Computed values

Q: What does DFT (r2SCAN) give for a Se-for-N substitution in alpha-trisilicon tetranitride (6c site, 3-fold coordinated by silicon, average site–Si distance 1.73 Å)?
A: The nearest-neighbour Se–Si distance, charge state -3 is 2.40 Å and the off-center distance of the Se dopant, charge state -3 is 2.11 Å.

Task: estimate the a collision-limit estimate on ωB97M-V//PBE0-D3(BJ) result for the gas-phase reaction AlMe(NH2)2 → AlMe(NH2) + NH2 (remark: not checked against measurements).
Answer: log10(k∞,max/s⁻¹) at 200 °C -32.2, log10(k∞,max/s⁻¹) at 300 °C -23.4 and log10(k∞,max/s⁻¹) at 400 °C -17.2

Q: What does transition-state theory on HSE06-D3(BJ)//r2SCAN+rVV10 give for the reaction Zr(NMe2)4 → ZrC8H24N4(H)* (in which the surface's O-H bond parts, with what it took from the surface in brackets; Zr(NMe2)4 = tetrakis(dimethylamido)zirconium) on amorphous HfO$_{2}$ with 6.7 OH per 100 Å² of surface (10 Pa gas pressure, 1.19 nm² cell) (remark: r2SCAN+rVV10 missed its lab check on sticking probabilities; from a constrained structure, not a true saddle; one patch of a glass that a learned potential made; the product can fall back, so it assumes a further step that takes 1 s; with estimated vibrations)?
A: The lg(r$_{net}$ / s⁻¹) per site, competing pathways excluded, T = 150 °C is 4.2, the lg(r$_{net}$ / s⁻¹) per site, competing pathways excluded, T = 250 °C is 4.1, the lg(r$_{net}$ / s⁻¹) per site, competing pathways excluded, T = 350 °C is 2.3 and the lg(r$_{net}$ / s⁻¹) per site, competing pathways excluded, T = 450 °C is -0.9.

Q: What does r2SCAN-D4//ωB97X-D3(BJ) give for the loss of Cl⁻ from WCl$_{4}$Br on gas-phase electron attachment to leave neutral WCl$_{3}$Br (remark: not checked against measurements)?
A: The thermochemical onset at 0 K is -0.67 eV.

Task: estimate the scalar-relativistic LDA result for an isolated pair of neutral Sc and Ti atoms (lowest electronic state found, relative to the separate atoms) (remark: not checked against measurements).
Answer: pair interaction energy at an interatomic distance of 1.1 Å 41.56 eV, pair interaction energy at an interatomic distance of 1.2 Å 24.92 eV, pair interaction energy at an interatomic distance of 1.3 Å 13.92 eV, pair interaction energy at an interatomic distance of 1.4 Å 6.826 eV, pair interaction energy at an interatomic distance of 1.5 Å 2.396 eV and pair interaction energy at an interatomic distance of 1.6 Å -0.231 eV

Task: estimate the r2SCAN+rVV10//rev-vdW-DF2 result for AlCp adsorbed on Al-terminated θ-CuAl2(001) precovered with 10.9 Al per nm² (simulation cell of 1.46 nm² in the surface plane) (remark: the same calculation in rev-vdW-DF2 missed its lab check on clean surfaces; it binds differently on the clean surface).
Answer: change in E$_{ads}$ with respect to the pristine surface (positive = less strongly bound) -0.63 eV

Task: estimate the r2SCAN ΔSCF on r2SCAN+rVV10 geometries result for a Hf atom (bonded to 4 N, and to O of the surface) of intact adsorbed Hf(NMe2)4 on a-InGaZnO$_{4}$ functionalized with OH at 6.9 groups/nm² (adsorbed at an areal density of 0.86/nm²) (remark: not checked against measurements; one small patch, and a learned potential made the glass; the surface is metastable, as it has a lower form; less sure for a transition metal in a compound).
Answer: change in hafnium 4f7/2 binding energy from Hf bound to 4 N in tetrakis(dimethylamino)hafnium gas 0.04 eV, initial-state part of the Hf 4f7/2 shift (relative to Hf bonded to 4 N in gaseous Hf(NMe2)4) 0.91 eV and final-state (screening) part of the Hf 4f7/2 shift (relative to Hf bonded to 4 N in gaseous Hf(NMe2)4) -0.87 eV

Q: What does r2SCAN+rVV10 give for hexafluoroacetylacetone (enol) adsorbed on TiN(111), with a full layer of NH in the places of the next N (non-dissociative adsorption, θ = 1.08 nm⁻²) (remark: not checked against measurements; an idealized termination; a bond of the surface opens)?
A: The binding energy to the surface (negative if bound) is -1.05 eV.

Q: What does HSE06 ΔSCF on r2SCAN+rVV10 geometries give for a C atom (in a molecule with no bond to the surface; bonded to 2 H and 2 C; one of 2 alike) of intact adsorbed tricarbonyl(1,3-cyclohexadiene)ruthenium on a-SiO$_{2}$ functionalized with OH at 4.1 groups/nm² (adsorbed at an areal density of 0.69/nm²) (remark: its lab check passed, but had no case like this; one small patch, and a learned potential made the glass; the surface is metastable, as it has a lower form)?
A: The C 1s core ionization energy (relative to the vacuum level of the surface with no adsorbate, calibrated using one experimental peak) is 290.10 eV.

Task: estimate the r2SCAN-D4//ωB97X-D3(BJ) result for the gas-phase reaction Hf(CH3O)3Cp + Si(OH)(CH3)(OSiH3)2 → Hf(OSi(CH3)(OSiH3)2)(CH3O)2Cp + CH3OH (second reactant: a molecular model of a silanol beside a methyl; surface modeled: a low-k organosilicate) (remark: not checked against measurements; the saddle lies below the separated products).
Answer: activation enthalpy ΔH‡ at 298 K for the singlet pathway from isolated reactants -52.9 kJ/mol

Q: What does LDA on r2SCAN+rVV10 geometries give for a freestanding rutile-type TiO$_{2}$ (P42/mnm) nanosheet with (101) faces and a thickness of 6 cation layers ((2×1) surface cell of 50 Å², 5 H$_{2}$O adsorbed per side) (remark: not checked against measurements; these methods wrongly put other TiO2 phases below rutile)?
A: The energy relative to bulk rutile (P42/mnm) and isolated H$_{2}$O at 0 K is -274.1 meV per cation.

Task: estimate the CCSD(T)//PBE0-D3(BJ) result for the gas-phase reaction Zr(NHMe)(OMe)3 → ZrH(OMe)3 + HN=CH2 (remark: not checked against measurements; the saddle lies below the separated products).
Answer: single-step enthalpy barrier at 298 K 170.2 kJ/mol

Q: What does harmonic transition-state theory on r2SCAN+rVV10//rev-vdW-DF2 give for CH$_{3}$CH$_{2}$C(O)CCCHCHCH* + O* -> CH$_{3}$CH$_{2}$C(O)CCCHCHC* + OH* on Mo (321) (remark: the same calculation in rev-vdW-DF2 missed its lab check on barriers)?
A: The log10 of the site-normalized forward rate constant in s⁻¹ at unit coverages, 200 °C is -1.8, the log10 of the site-normalized forward rate constant in s⁻¹ at unit coverages, 300 °C is 0.9, the log10 of the site-normalized forward rate constant in s⁻¹ at unit coverages, 400 °C is 2.7 and the log10(k$_{rev}$/s⁻¹) at 300 °C, per site at unit coverages is 2.8.

Task: estimate the a collision-limit estimate on ωB97M-V//PBE0-D3(BJ) result for the gas-phase reaction In(CF3)Cl2 → In(CF3)Cl + Cl (remark: not checked against measurements).
Answer: log10(k∞,max/s⁻¹) at 200 °C -24.2, log10(k∞,max/s⁻¹) at 300 °C -17.0 and log10(k∞,max/s⁻¹) at 400 °C -12.0

Q: What does DFT (r2SCAN) give for a Ga atom (bonded to 4 O; 3.73 Å from the defect) at interstitial H (charge -1; as H on metal; nearest metals Zn at 1.7 Å, Zn at 1.7 Å, Ga at 2.8 Å, Ga at 3.0 Å and Ga at 3.4 Å) in amorphous multicomponent oxide with In, Ga and Zn cations in a mole ratio of 1:3:2 (remark: not checked against measurements; a learned potential made the glass; usually not the lowest form at this charge; without the cell's charged background, about 0.2 eV higher per unit of positive charge; with the core hole its sign may differ)?
A: The initial-state gallium 1s core-electron binding energy minus its mean value in the film without defects is 0.24 eV and the Ga 1s BE shift (initial state only, same atom, defective minus pristine) is -0.01 eV.

Task: estimate the r2SCAN+rVV10 result for one H2S molecule on free-standing graphene with a six-atom hole (one ring) whose 6 rim atoms are replaced by N (in its physisorption well on the way out) (remark: the molecule can also react with the sheet).
Answer: distance d$_{CM}$ along the surface normal from the sheet's mid-plane to the centre of mass 2.24 Å, radial distance of the mass center from the surface normal through the defect center 0.24 Å, angle between the line from the molecule's S to the mean of its H and the normal that points away from the sheet 113 degrees, net charge of the molecule from Bader analysis 0.01 e, d$_{min}$(S_mol–N_sheet) 3.44 Å and d$_{min}$(H_mol–N_sheet) 2.85 Å

Task: estimate the HSE06 ΔSCF on r2SCAN+rVV10 geometries result for a C atom (in C2H4O; bonded to H, O and C, and to O of the surface) of reacted MeCHO (bonded to the surface, from which H2O came loose) on a-Al$_{2}$O$_{3}$ functionalized with OH at 7.2 groups/nm² (adsorbed at an areal density of 0.90/nm²) (remark: not checked against measurements; one small patch, and a learned potential made the glass; the surface is metastable, as it has a lower form; other products may be lower).
Answer: core-level C 1s binding-energy shift (relative to C bonded to H, O and C in gaseous MeCHO) -1.36 eV

Q: What does r2SCAN-D4/SMD//B3LYP-D4 give for hydrolytic cleavage of the silicon–nitrogen bond of the SiCN model compound Si(CH$_{3}$)(NH$_{2}$)$_{2}$-NHSiH$_{3}$ by H$_{3}$O⁺ in aqueous acid (3 additional explicit water molecules, 1 M etchant, associative mechanism) (remark: this method missed its lab check)?
A: The relative Gibbs energy of the pre-reactive complex (25 °C, separated reactants as zero) is -24.6 kJ/mol, the free energy of the Si–O bond-forming transition state TS1 relative to the isolated reactants at 25 °C is -5.8 kJ/mol, the free-energy difference at 25 °C (first intermediate, an adduct, minus separated reactants) is -20.9 kJ/mol, the G$_{rel}$ of intermediate 2 (adduct, 25 °C, reference: reactants at infinite separation) is -14.7 kJ/mol, the Gibbs free energy of TS3 (H transfer) relative to the separated reactants at 25 °C is -8.5 kJ/mol and the relative free energy ΔG of the adduct INT3 at 25 °C with the separated reactants as reference is -50.4 kJ/mol.

Task: estimate the PBE0-D3(BJ)//ωB97X-D3(BJ) result for the reaction AuI$_{2}$(g) + e⁻ → AuI⁻(g) + I(g) (remark: not checked against measurements).
Answer: thermochemical onset at 0 K -0.01 eV

Q: What does r2SCAN on r2SCAN+rVV10 geometries give for one N2 molecule in amorphous-phase ZrO$_{2}$ (most stable site in a single supercell, center 2.21 Å from the nearest unperturbed host atom, shortest guest–host distance d(N–O) = 2.24 Å) (remark: not checked against measurements; a learned potential made the glass; for the intact gas, which may also react with the glass)?
A: The solution energy (relative to the free gas, negative if bound) is 1.46 eV.

Task: estimate the rev-vdW-DF2//r2SCAN+rVV10 result for the reaction InCl2* + F* + HCl(g) → InCl3* + HF(g) at a top In atom (originally bonded to 3 O and 3 F) on fluorinated In$_{2}$O$_{3}$(111) surface of the bixbyite phase at a F coverage of 3.4 nm⁻² (lateral cell area of 1.78 nm²) (remark: not checked against measurements; a state may be metastable).
Answer: reaction energy of the ligand uptake step -0.28 eV

Q: What does r2SCAN+rVV10 give for the reaction O-H* + Hf(NMe2)4 → O-Hf(NMe2)3* + HNMe2 (Hf(NMe2)4 = tetrakis(dimethylamido)hafnium) at a full inhibitor layer of (dimethylamino)trimethylsilane (bound by SiMe3(NMe2) + H* → SiC3H9* + C2H7N; 2.5 per nm²) on amorphous RuO$_{2}$ film on Ru(0001) bearing 3.8 OH/nm² (model of the native oxide on Ru) (lateral cell area: 1.57 nm²) (remark: not checked against measurements; a surface atom is drawn up, over an unknown barrier; one patch of a glass that a learned potential made)?
A: The reaction energy with the products still adsorbed, referenced to the separated reactants is -0.86 eV.

Q: What does vdW-DF2 give for Ti(NMe2)4 adsorbed on bare CoSi2(111), ending in a Si-Co-Si trilayer (coverage 0.91 per nm², intact) (remark: not checked against measurements)?
A: The binding energy to the surface (negative if bound) is -0.76 eV.

Task: estimate the RPBE result for the NiAl grain boundary (CsCl prototype, asymmetric tilt, rotation axis [110], rotation angle 45.0°, GB planes ($\bar{2}$ 2 7)/($\bar{5}$ 5 3)) (remark: not checked against measurements).
Answer: specific grain boundary energy 0.95 J/m2

Q: What does r2SCAN-D4//ωB97X-D3(BJ) give for the dipolar dissociation (DD) channel e⁻ + MoO$_{2}$I$_{2}$ → I⁻ + [MoO$_{2}$I]⁺ + e⁻ (gas phase) (remark: not checked against measurements)?
A: The thermochemical onset at 0 K is 8.88 eV.

Task: estimate the RPBE result for a Sb-for-Si substitution in CaF2-type nickel disilicide (remark: not checked against measurements).
Answer: diagonal component of the isotropic elastic dipole tensor, P$_{11}$ = P$_{22}$ = P$_{33}$ (positive for lattice expansion) 12.7 eV

Q: What does r2SCAN+rVV10 give for Ir_1 on Al(111) (remark: this method missed its lab check on barriers; the adatom is metastable, as it's lower once it enters or rearranges the surface)?
A: The hopping diffusion barrier E$_{hop}$ along the lowest-barrier direction is 0.188 eV and the E$_{a}$ (exchange mechanism, adatom with surface atom) is 0.259 eV.

Task: estimate the optB88-vdW//rev-vdW-DF2 result for cyclo[C(CH(CH$_{3}$)$_{2}$)CHCC(CH$_{3}$)(O)CHCH](ads) + O(ads) → cyclo[C(CH(CH$_{2}$)(CH$_{3}$))CHCC(CH$_{3}$)(O)CHCH](ads) + OH(ads) on Ru(10$\bar{1}$5) (remark: not checked against measurements).
Answer: ΔE$_{rxn}$ (species adsorbed separately) 0.03 eV

Q: What does PBEsol on r2SCAN geometries give for a Mo-for-Ta substitution in tantalum heminitride in P$\bar{3}$1m, #162 (rich limits from the elemental reference phases or the onset of spontaneous vacancy formation, neglecting secondary compound phases) (remark: not checked against measurements)?
A: The Mo impurity formation energy in the Ta-rich limit, referenced to bulk Mo is 0.97 eV and the Mo impurity formation energy in the N-rich limit, referenced to bulk Mo is -0.61 eV.

Q: What does hybrid DFT (HSE06) give for La on Mo's site in free-standing monolayer 2H-MoS2 (remark: such sites, shapes and spins missed their lab check)?
A: The nearest-neighbour La–S distance in charge state +1 is 2.65 Å, the net Bader charge of La in the +1 charge state is 1.69 e, the nearest-neighbour La–S distance in charge state 0 is 2.68 Å, the net Bader charge of La in the 0 charge state is 1.66 e, the nearest-neighbour La–S distance in charge state -1 is 2.72 Å and the net Bader charge of La in the -1 charge state is 1.63 e.

Task: estimate the ωB97X-D3(BJ) result for gaseous PdCp(NH2)⁻ (doublet, rearranged, anion of: amido(cyclopentadienyl)palladium).
Answer: Hirshfeld charge of the palladium atom 0.37 e and Hirshfeld spin density on Pd 0.69

Task: estimate the DFT (r2SCAN) result for an O atom (bonded to 2 In, 1 Ga and 1 Zn; 3.29 Å from the defect) at an O vacancy (charge 0; the missing O was bonded to 2 In and 2 Ga; nearest metals In at 1.9 Å, Ga at 2.2 Å, In at 2.3 Å, Ga at 2.4 Å and In at 2.9 Å) in amorphous multicomponent oxide with In, Ga and Zn cations in a mole ratio of 3:2:1 (remark: such values missed their lab check; a learned potential made the glass).
Answer: nuclear quadrupole coupling constant C_Q of ¹⁷O -3.48 MHz and electric field gradient asymmetry parameter 0.56